Calculated properties

[HSE06 + a hydrogenic model with r²SCAN's band mass] Zn4SeS3 (P-43m, No. 215), selenium-site chlorine (Cl_{Se}), an ordered alloy (remark: the host's gap may be too narrow; this method missed its lab check): trap level Et − Ev (+1/0) = 3.00 eV, trap depth Ec − Et (+1/0) = 0.03 eV
[G0W0@r²SCAN + r²SCAN+rVV10 relaxation energies] GaAlSb2 (P-4m2, No. 115), aluminum-site zirconium (Zr_{Al}), an ordered alloy (remark: spin-orbit coupling matters here, and is left out; less sure for a partly filled d or f shell; not converged with the cell's size; not checked against measurements): trap level Et − Ev (+1/0) = 0.82 eV